DFT results

Calculations on a neutral Hf-on-Ti antisite (site 1 of 2) in HfTi3O8 in Immm (36-atom cell) with HSE06 hybrid DFT yield a calculated width of the largest electronic gap close to EF of 3.610 eV and a calculated E_LUMO − E_HOMO of 3.610 eV.
With HSEsol, we obtain for Ta2Co in I4/mcm a calculated Eg of 0.00 eV. When it is measured, the band gap is 0 eV (C16, a metal, no gap).
Calculations on the orthorhombic WP (010) surface (thickness t = 6.5 Å) with rMS-RPBEl yield a DOS within ~0.2 eV of EF of 0.576 states/eV per atom.
With DD-RSH-CAM, we obtain for the Sn_{Se} defect in SiSe₂ in C2/m (substitution level 1/24) a calculated width of the largest electronic gap close to EF of 3.162 eV and a calculated E_LUMO − E_HOMO of 3.162 eV. Experiment gives undoped SiSe2 (phase not stated) a band gap of 2.4 eV.
Calculations on the Sn₃Ru₄Sc (100) surface in I4/mmm (thickness t = 6.7 Å) with DFT (PBEsol) yield a work function Φ of 4.58 eV.
With DFT (PBEsol), we obtain for Pd5Ag7 in C2/m a heat of formation of -0.04 eV atom⁻¹.
Calculations on a neutral F interstitial in MgNi2O4 in Cmcm (42-atom cell) with r2SCAN+rVV10 (remark: doubtful: the average over energy may be far from the value at the Fermi level itself, and can even change the other way) yield a degree of spin polarisation around EF of 90.91 %.
Calculations on the In_{Si} defect in Ni₃RuSi₈ in Fmmm (substitution level 1/16) with rMS-RPBEl yield a DOS within ~0.4 eV of EF of 0.250 states/eV per atom.